r²SCAN+U run on AcCoO6Ru (P312) finished: volume per atom = 13 A^3/atom
r2SCAN run on Cs2F4OTe (Cmcm) finished: K/G = 2.17, compressional wave velocity = 2.73 km/s, transverse sound velocity = 1.46 km/s, average acoustic velocity = 1.63 km/s, Debye temp. = 174 K, κ_ph,min = 0.40 W m-1 K-1